First-principles data

1. Ga<sub>2</sub>TeS, 2D form: PBE mean nearest-neighbour (NN) spacing 2.451 angstrom, distance between the outermost atomic planes 5.268 angstrom, lattice parameter a 3.895 angstrom, b 6.673 angstrom, average distance from S to its 3 nearest neighbors 2.399 angstrom, average distance from Te to its 3 nearest neighbors 2.671 angstrom